Calculated properties

Compound  Case  Method  Remark  Result
gaseous WO(OMe)⁺  cation of: methoxooxotungsten  ωB97M-V//ωB97X-D3(BJ)  a ground state's spin is unsure  ground-state multiplicity 3
gaseous Ge(SH)  name: (sulfanyl)germanium  ωB97M-V//ωB97X-D3(BJ)  -  ground-state multiplicity 2
gaseous Sb(SiMe3)2⁻  anion of: bis(trimethylsilyl)antimony  ωB97M-V//ωB97X-D3(BJ)  -  ground-state multiplicity 1
gaseous Ir(acac)2⁺  cation of: bis(acetylacetonato)iridium  ωB97M-V//ωB97X-D3(BJ)  -  ground-state multiplicity 3
gaseous ZrEtCl  name: chloro(ethyl)zirconium  ωB97M-V//ωB97X-D3(BJ)  a ground state's spin is unsure  ground-state multiplicity 3
gaseous Fe(PF3)⁻  anion of: (trifluorophosphine)iron  ωB97M-V//ωB97X-D3(BJ)  -  ground-state multiplicity 4
gaseous IrCl2Br⁺  cation of: bromodichloroiridium  ωB97M-V//ωB97X-D3(BJ)  a ground state's spin is unsure  ground-state multiplicity 4
gaseous IrO2Cl⁻  anion of: chlorodioxoiridium  ωB97M-V//ωB97X-D3(BJ)  -  ground-state multiplicity 2
gaseous Mn(allyl)2⁺  rearranged, cation of: bis(allyl)manganese  ωB97M-V//ωB97X-D3(BJ)  -  ground-state multiplicity 5
gaseous Ru(OH)4⁺  cation of: tetrahydroxoruthenium  ωB97M-V//ωB97X-D3(BJ)  -  ground-state multiplicity 2
gaseous HfBr2  name: hafnium dibromide  ωB97M-V//ωB97X-D3(BJ)  spin-contaminated  ground-state multiplicity 1
gaseous IrCl3(OH)⁺  cation of: trichloro(hydroxo)iridium  ωB97M-V//ωB97X-D3(BJ)  -  ground-state multiplicity 1
gaseous Mo(cod)⁻  anion of: (1,5-cyclooctadiene)molybdenum  ωB97M-V//ωB97X-D3(BJ)  a ground state's spin is unsure; spin-contaminated  ground-state multiplicity 2
gaseous Rh(NH2)  name: amidorhodium  ωB97M-V//ωB97X-D3(BJ)  -  ground-state multiplicity 3
gaseous MoCl2(NCMe)2  name: bis(acetonitrile)dichloromolybdenum  ωB97M-V//ωB97X-D3(BJ)  -  ground-state multiplicity 5
gaseous Mn(MeCp)2  -  ωB97M-V//PBE0-D3(BJ)  a ground state's spin is unsure  spin multiplicity of the ground state 2